formula & system & theory & remark & result \\
\hline
H-decorated V_O near the interface of SiO2 on the polar faces of 4H-polytype SiC & 3.1 Å into the amorphous SiO2 from interface 1, the Si face (0001) of 4H-SiC against SiO2 & HSE06 & one site in one model; its rebonding leaves an atom further out short of a bond; not checked against measurements & binding energy (positive if bound) relative to interstitial H 4.1 Å into the amorphous SiO2 (Fermi level at the CBM of 4H-SiC) 0.59 eV \\
inward diffusion of C at the Mo(100) surface & 1.3 C atoms/nm², from its most stable site on the surface to that up to 2.15 Å deep & rev-vdW-DF2 & this method missed its lab check & overall barrier (without zero-point energy) 3.82 eV; zero-point correction to the barrier -0.02 eV; rate prefactor (300 °C) 7.8e+12 s⁻¹ \\
restructured, hydroxylated tetragonal-phase SrTiO3(001) slab, SrO-terminated, with OH bridging pairs of Sr and lattice OH, 6.6 OH per square nanometre swapped for F & reaction OH(surface) + 1/2 F2(g) → F(surface) + 1/2 O2(g) + 1/2 H2(g), cell area 1.21 nm² & r2SCAN+rVV10 & not checked against measurements & mean reaction energy (from zero up to this coverage) -0.95 eV \\
reaction Ni(Cp)* → Ni(cyclo[CCHCHCHCH])* + H* on Al-terminated NiAl(100) & - & optB88-vdW//rev-vdW-DF2 & the same calculation in rev-vdW-DF2 missed its lab check & activation barrier from the adsorbed reactant 1.47 eV \\
H_i near the SiO2/Al0.25Ga0.75N interface, both polar faces of Al0.25Ga0.75N & 3.6 Å into amorphous SiO2 from interface 2, N face (000-1) of Al0.25Ga0.75N against SiO2, bonded to 1 O at charge +1 and to 1 Ga at charge -1 & HSE06 & one site in one model & net spin moment (charge state -1) 0.00 μB; length of the H atom's shortest bond, to Ga (charge state -1) 1.536 Å; intrinsic atomic orbital (IAO) charge of the H atom (charge state -1) -0.17 e \\
pristine monoclinic HfO2(001) & O atom (in C6H15O3Si; bonded to C and Si, and to Hf of the surface; O-C 1.45 Å, O-Si 1.63 Å, O-surface Hf 2.68 Å) of reacted Si(OEt)4 (split into C6H15O3Si (on Hf and O) and C2H5O (on Hf)), adsorbed at an areal density of 0.95/nm² & HSE06 ΔSCF on r2SCAN+rVV10 geometries & its lab check passed, but had no case like this; the surface is metastable, as it has a lower form; other products may be lower & core-level O 1s binding energy (from the vacuum level of the adsorbate-free surface, calibrated to one measured line) 538.76 eV; core-level O 1s binding-energy shift (relative to the substrate's own line) 2.71 eV \\
first intermediate in the aqueous cleavage of the In-O bond of In(OH)2(H2O)-OZn(OH)(H2O)2 (a cluster model of an oxide of In, Ga, Zn or Sn, such as IGZO or ITO) by HF2⁻ & 3 further explicit waters, etchant at 1 mol/L, a path on which the metal first binds the new group; at this point: with the bond whole and a new group other than water on the metal & ωB97M-V/SMD//B3LYP-D4 & - & In-F Wiberg bond order (new bond) 0.42 \\
fluorinated α-Al2O3(0001), with 10.2 F per nm² & reaction Al* + F* + Hacac(g) → Al(acac)* + HF(g) at a top Al atom (originally bonded to 3 F and 3 O), in a rebuilt form of the surface, 1.37 nm² cell & RPBE//r2SCAN+rVV10 & not checked against measurements; the surface has many rebuilt forms, and lower ones may exist & reaction energy of the ligand's uptake -0.83 eV \\